Computed values

Crystal & Space group & Theory & Remark & Energy of mixing from Sr3ZnTa2O9 and Sr3ZnNb2O9 in the P-3m1 structure [meV/atom] \\
\hline
Sr3ZnTaNbO9 & P3m1, #156 & GGA-PBEsol & doubtful: the cell and its end members may not have kept one structure & -0.291 \\